First-principles data

elementary step MoO2I2* + B* → MoO2I* + BI* on Mo(110) by harmonic transition-state theory on RPBE//rev-vdW-DF2 (remark: a bond is so stretched that an adsorbate may be little more than its pieces) → log₁₀(k_−1/s⁻¹), reverse step, per site with θ = 1 for each reacting adsorbate, T = 300 °C 7.4